According to DFT-r2SCAN, the 14 non-hydroxyl O atoms (those within 4 Å of the defect) at interstitial H (charge -1; as a hydroxyl; nearest metals Zn at 2.4 Å, Ga at 2.5 Å, Ga at 2.5 Å, In at 2.7 Å and Zn at 3.2 Å) in InGaZnO4 in the amorphous state (remark: not checked against measurements; a learned potential made the glass; metals trap two of the electrons, and in HSE06 such forms are almost never as stable as charge +1; includes a lasting rearrangement of the glass; without the cell's charged background, about 0.2 eV higher per unit of positive charge) has a mean initial-state ΔEB(O 1s) relative to the same atoms with no defect of 0.02 eV.